Formula, Space group, Theory, Result
monoclinic ReY3O8, P21/c, r2SCAN, mean Bader charge (Y) 2.26 e; mean Bader charge (Re) 3.12 e; mean Bader charge (O) -1.24 e
CaInVF6, P312, r²SCAN+U, theoretical band gap 1.68 eV
PbO, Pmn21, r²SCAN+rVV10, "electrons per atom (filled shells, Pb 6s) 1.7; band centre from the valence band top (filled shells, Pb 6s) -5.99 eV; electrons per atom (filled shells, Pb 6p) 1.2; band centre from the valence band top (filled shells, Pb 6p) -2.62 eV; electrons per atom (filled shells, O 2p) 4.9; band centre from the valence band top (filled shells, O 2p) -2.28 eV"
tetragonal Cd4HgLi5, P4/mmm, r2SCAN, interband ε2 (0.5 eV) 38; interband ε2 (0.75 eV) 20; interband ε2 (1 eV) 22; interband ε2 (1.25 eV) 22; interband ε2 (1.5 eV) 21; interband ε2 (2 eV) 13
monoclinic C16H9N3O2S2, P21, HSE06, theoretical least direct gap 2.21 eV; theoretical band gap with spin-orbit coupling 2.16 eV
tetragonal AmCrSrO4, I4mm, r²SCAN+U, electron mass (in the ab plane) 44 m_e
tetragonal InCo4La2Ge3, P-4m2, r2SCAN, "electrons per atom (filled shells, In 5s) 1.2; band centre from the Fermi level (filled shells, In 5s) -5.99 eV; electrons per atom (filled shells, In 5p) 2.2; band centre from the Fermi level (filled shells, In 5p) -3.46 eV; electrons per atom (filled shells, Ge 4s) 1.4; band centre from the Fermi level (filled shells, Ge 4s) -8.91 eV"
Ba2CoPdO6, C2/m, r²SCAN+U, log moment slope with log volume 0.25; hydrostatic bulk modulus 111 GPa
tetragonal Cu2ZrSc3, P4/mmm, r2SCAN, states at the Fermi level per eV per atom of its element (Sc 3d) 0.73; states at the Fermi level per eV per atom of its element (Zr 4d) 1.13; states at the Fermi level per eV per atom of its element (Cu 3d) 0.085
triclinic CuLi2P4O12, P-1, r2SCAN, energy above hull 9 meV/atom; cohesive energy 5.11 eV/atom; density 2.90 g/cm³
orthorhombic InLa3Te2, Immm, r²SCAN+rVV10, formation energy -1.43 eV per atom
rhombohedral IrBa6F, R-3, r2SCAN, volume 45.8 Å³ per atom